{"formula": "H_i near the Al2O3/GaN(0001) interface", "case": "0.8 Å into the GaN from interface 2, the N face, (000-1), of GaN against Al2O3, bonded to 1 N at charge +1, bonded to 3 Al at charge -1, Fermi level at the VBM of GaN, against H2 molecules", "xc": "HSE", "remark": "one site in one model; not checked against measurements", "formation energy (q = +1) [eV]": -1.98}
{"formula": "SiHN(CH3)2 adsorbed on Si-terminated C54-TiSi2(111)", "xc": "optB88-vdW//rev-vdW-DF2", "remark": "the same calculation in rev-vdW-DF2 missed its lab check", "formation energy referenced to gas-phase CH4, NH3, SiH4 and H2 [eV]": 0.81}
{"formula": "Al(Me-amd)(CH3) adsorbed on Co(0001)", "case": "Me-amd: N,N'-dimethylacetamidinate", "xc": "RPBE//rev-vdW-DF2", "remark": "the same calculation in rev-vdW-DF2 missed its lab check", "E_f (vs. Al(s), CH4(g), NH3(g), H2(g)) [eV]": 4.97}
{"formula": "CHOH adsorbed on Al-terminated γ-TiAl(110)", "xc": "RPBE//rev-vdW-DF2", "remark": "the same calculation in rev-vdW-DF2 missed its lab check; some starts fell apart, so it may be short-lived", "E_form (ref. CH4(g), H2O(g), H2(g)) [eV]": 2.31}
{"formula": "CHCHC adsorbed on Pt(111)", "xc": "optB88-vdW//rev-vdW-DF2", "remark": "the same calculation in rev-vdW-DF2 missed its lab check", "ΔE_form (ref. CH4(g) and H2(g)) [eV]": 3.55}
{"formula": "CCHCHCHCHC_ads on ruthenium (10-11)", "xc": "r²SCAN+rVV10//rev-vdW-DF2", "remark": "the same calculation in rev-vdW-DF2 missed its lab check", "ΔE_form (ref. CH4(g) and H2(g)) [eV]": 4.64}
{"formula": "substitutional Cl on the O site in amorphous In-Zn-O (In:Zn = 1:1)", "case": "O site with Zn–O = 1.95 Å and In–O = 2.05, 2.11 Å before defect formation, EF = E_CBM, chemical potentials from ½Cl2 and ½O2", "xc": "HSE", "remark": "a learned potential made the glass; not checked against measurements; one site in one model; includes a lasting rearrangement of the glass", "defect formation energy, q = +1 [eV]": 1.27, "defect formation energy, q = -1 [eV]": 3.56}
{"formula": "substitutional N on the O site in amorphous In-Ga-O (In:Ga = 1:2)", "case": "O site with Ga–O = 1.83 Å and In–O = 2.06, 2.15 Å before defect formation, EF = E_CBM, chemical potentials from ½N2 and ½O2", "xc": "HSE06 (relaxed in HSE06)", "remark": "a learned potential made the glass; not checked against measurements, and a related check on crystals missed; one site in one model", "defect formation energy, q = +1 [eV]": 4.91, "defect formation energy, q = 0 [eV]": 4.49, "defect formation energy, q = -1 [eV]": 2.95}
{"formula": "SiC adsorbed on Mo(110)", "xc": "RPBE//rev-vdW-DF2", "remark": "the same calculation in rev-vdW-DF2 missed its lab check", "E_form (ref. CH4(g), SiH4(g), H2(g)) [eV]": 0.63}
{"formula": "one N atom replacing one O atom in amorphous In-Ga-Zn oxide (In:Ga:Zn atomic ratio 1:4:1)", "case": "in place of an O atom that was bonded to Ga at 1.81 and 1.91 Å and In at 2.12 Å, Fermi level at the bottom of the conduction band, with 1/2 N2 and 1/2 O2 as references", "xc": "DD-PBE0", "remark": "a learned potential made the glass; not checked against measurements, and a related check on crystals missed; a single hole may be bound too weakly; one site in one model", "defect formation energy, q = 0 [eV]": 4.65}
{"formula": "Ti(CH3)Cp2 adsorbed on Al-terminated Al3Ti(110)", "xc": "RPBE//rev-vdW-DF2", "remark": "the same calculation in rev-vdW-DF2 missed its lab check", "formation energy relative to Ti(s), CH4(g) and H2(g) [eV]": 12.81}
{"formula": "Zr(cyclo[C(CH2)CHCHCHCH]) adsorbed on Si-terminated ZrSi2(021) (axes c < a < b)", "xc": "r²SCAN+rVV10//rev-vdW-DF2", "remark": "the same calculation in rev-vdW-DF2 missed its lab check", "formation energy relative to Zr(s), CH4(g) and H2(g) [eV]": 4.16}
{"formula": "Mo(cyclo[CCHCHCHCHCH])(C6H6) adsorbed on Si-terminated Mo3Si(110)", "xc": "r²SCAN+rVV10//rev-vdW-DF2", "remark": "the same calculation in rev-vdW-DF2 missed its lab check", "formation energy relative to Mo(s), CH4(g) and H2(g) [eV]": 13.65}
{"formula": "adsorbed PH2 on Al-terminated θ-CuAl2(001)", "xc": "RPBE//rev-vdW-DF2", "remark": "the same calculation in rev-vdW-DF2 missed its lab check", "ΔE_form (ref. PH3(g) and H2(g)) [eV]": -0.56}
{"formula": "interface-adjacent O vacancy for o-Hf0.5Zr0.5O2(100) on a-SiO2", "case": "4.4 Å into the amorphous SiO2 from interface 1, at a site bonded to 2 Si, Fermi level at the VBM of orthorhombic Hf0.5Zr0.5O2, against O2 molecules", "xc": "HISS", "remark": "one site in one model; not converged with the cell's size; not checked against measurements", "formation energy (q = +2) [eV]": -3.56}
{"formula": "SiHCH3/IrSi(011), Si-terminated, axes b < a < c", "xc": "RPBE//rev-vdW-DF2", "remark": "the same calculation in rev-vdW-DF2 missed its lab check", "E_form (ref. CH4(g), SiH4(g), H2(g)) [eV]": -0.55}
{"formula": "a Si vacancy near the interface of HfO2 on Si(001)", "case": "3.1 Å into the Si from interface 1, the upper (001) face of Si against HfO2, at a site bonded to 4 Si, Fermi level at the VBM of Si, against Si", "xc": "HISS", "remark": "one site in one model; not checked against measurements", "formation energy (q = -1) [eV]": 5.27, "formation energy (q = -2) [eV]": 6.61}
{"formula": "atomic hydrogen adsorbed on rhodium (211) with oxygen preadsorbed at 7.5 atoms/nm²", "case": "cell cross-section 1.07 nm^2", "xc": "optB88-vdW//rev-vdW-DF2", "remark": "the same calculation in rev-vdW-DF2 missed its lab check on clean surfaces", "formation energy referenced to gas-phase H2 [eV]": -0.25, "adsorption energy difference from the bare surface (positive if weaker) [eV]": 0.27}
{"formula": "oxygen vacancy near the Si4O5N2/Si(001) interface", "case": "4.7 Å into a-Si4O5N2 from interface 1, 2 Si neighbors, EF = E_VBM(Si), O2 molecule reference", "xc": "HSE", "remark": "one site in one model; the defect moves or rebonds away from this site; probably a metastable form; not checked against measurements", "formation energy (q = +1) [eV]": 6.45}
{"formula": "O vacancy near the interface in ZrO2/SiO2/Si(001)", "case": "2.2 Å into the amorphous SiO2 from interface 1, the upper (001) face of Si against SiO2, at a site bonded to 2 Si, Fermi level at the VBM of Si, against O2 molecules", "xc": "HSE", "remark": "one site in one model; not converged with the cell's size; not checked against measurements", "formation energy (q = +2) [eV]": 7.25, "formation energy (q = +1) [eV]": 6.42}
{"formula": "substitutional N on the O site in amorphous Ga-Zn-O (Ga:Zn = 1:1)", "case": "in place of an O atom that had three Ga neighbors at 1.88, 1.88 and 1.97 Å, Fermi level at the bottom of the conduction band, with 1/2 N2 and 1/2 O2 as references", "xc": "r²SCAN", "remark": "a learned potential made the glass; not checked against measurements, and a related check on crystals missed; one site in one model", "defect formation energy, q = +1 [eV]": 5.90, "defect formation energy, q = -1 [eV]": 3.27}
{"formula": "SiBrI adsorbed on Si-terminated tetragonal WSi2(112)", "xc": "optB88-vdW//rev-vdW-DF2", "remark": "the same calculation in rev-vdW-DF2 missed its lab check", "formation energy referenced to gas-phase HBr, SiH4, HI and H2 [eV]": -2.54}
{"formula": "Al(acac) adsorbed on Al/Ir-terminated IrAl(110)", "case": "acac: acetylacetonate", "xc": "rev-vdW-DF2", "remark": "this method missed its lab check", "E_f (vs. Al(s), CH4(g), H2O(g), H2(g)) [eV]": 1.58}
{"formula": "Ir(CO)_ads on iridium (211)", "xc": "rev-vdW-DF2", "remark": "this method missed its lab check", "E_f (vs. Ir(s), CH4(g), H2O(g), H2(g)) [eV]": 0.85}